Calculations on the (101) surface of Ti4IrAu (P4/mmm) (11.6 Å film) with vdW-DF-C09 yield a WF of 2.91 eV.
With r2SCAN, we obtain for a slab model of the (001) surface of Al<sub>2</sub>AuZr (about 13 Å thick (on the ordered crystal's own axes)) a WF of 4.29 eV.
With r2SCAN, we obtain for a (1 1 0) slab of CuFeHf<sub>2</sub> (Fm-3m) (8.9 Å film) a WF of 4.10 eV.
With BLYP, we obtain for a (1 1 0) slab of Rh<sub>4</sub>Cr (I4/m) (12.6 Å film) a WF of 4.04 eV.
With HSE06, we obtain for a (1 0 0) slab of PtHfSr (P4/nmm) (9.3 Å film) a WF of 3.00 eV.
Calculations on a (1 1 0) slab of SnTe<sub>3</sub> (P4/nmm) (9.3 Å film) with HSE06 (remark: doubtful) yield a WF of 4.36 eV.
Calculations on a (1 1 0) slab of CsCl-type TcV (10.6 Å film) with LDA yield a WF of 4.90 eV.
With r²SCAN+D3(BJ), we obtain for the (11-20) surface of MgScCu2Ga2 (P-3m1) (6.4 Å film) a WF of 4.39 eV.